cubic strontium titanium oxide, vanadium substitutional on titanium, 25% V | SCAN | total spin magnetic moment of the cell 1 μB | largest atomic spin magnetic moment 0.788 μB
Sc2NbVAl4Sb4 (space group #21) | LAK (remark: doubtful: it includes the strain energy of another functional's geometry) | formation enthalpy -0.14 eV/atom
PtCoO2 (space group R-3m), neutral Co vacancy, 28-atom cell | DFT (PBEsol) (remark: doubtful: the average over energy may be far from the value at the Fermi level itself, and can even change the other way) | DOS within ~0.4 eV of E_F 0.488 states/eV per atom
SiGeN2O (space group #4) | AM05 | calculated maximum gap around the Fermi energy 3.901 eV | calculated energy gap between occupied and unoccupied states 3.901 eV
La2Zn17 (space group #166) | r2SCAN+rVV10 | DOS within ~0.4 eV of E_F 0.249 states/eV per atom
ordered In0.5Ga0.5Sb (space group #156), (11-20) face, 8.9 Å film | WC | valence band maximum below the vacuum level 4.67 eV
ordered Hf0.25Zr0.5Ti0.25S2 (space group #21) | MACE-MPA-0+D3(BJ) (machine-learned potential) | cell volume per atom 21.6 A^3/atom
ordered InTe0.25Se0.5S0.25 (space group #8), 2D form, 1 layer | PBE+D3(BJ) (remark: doubtful) | CBM depth below vacuum 4.18 eV
ordered In0.25Al0.75, (0001)-oriented film, about 8 Å thick, with Cd for the outermost In | DFT (PBE) | average nearest-neighbor distance 2.915 Å | vertical distance between the top and bottom atoms 5.315 Å | separation between a replacement atom and the closest atom in the rest of the thin film 2.976 Å
GaAlO3 (space group #31), (100) face, 7.7 Å film | DFT (PBEsol) (remark: doubtful: the cells may differ in a second way, such as a distortion that only some of them made, so their differences needn't come from the stated change) | surface energy 1.19 J m⁻²
LiF (space group Fm-3m), Pd substituting for Li, 1 in 27 | PBE0+D3(BJ) | calculated maximum gap around the Fermi energy 3.721 eV | calculated energy gap between occupied and unoccupied states 0.000 eV | total spin magnetic moment of the cell 1 μB | largest atomic spin magnetic moment 0.789 μB [lab value: undoped LiF (NaCl structure, Fm-3m): band gap 13.6 eV]
CdZnO2 (space group P3m1), neutral Cd-on-Zn antisite (site 2 of 3), 36-atom cell, from the pure elements | PET-OMat-S+D3(BJ) (machine-learned potential) | ΔE_f 0.69 eV
ordered In0.6Ga0.2Al0.2P (space group #160) | SevenNet-0 (machine-learned potential) | cell volume per atom 24.1 A^3/atom
Na2LiTlTe3 (space group #123) | DFT (PBE) | formation enthalpy -0.50 eV/atom
Ga2Te2Se (space group #9) | DFT (PBEsol) | mean Te–neighbor distance (3 nearest neighbors) 2.659 Å
ordered Hf0.5Zr0.5O2 (space group #65), (100) face, 13.7 Å film | HSE06@PBE | CBM depth below vacuum 2.95 eV